{"formula": "GaInS2", "case": "two-dimensional (2D) nanosheet, in-plane strain: -1%, biaxial", "xc": "optB86b-vdW", "remark": "doubtful", "directionally averaged hole effective mass (harmonic mean) [m0]": 3.181}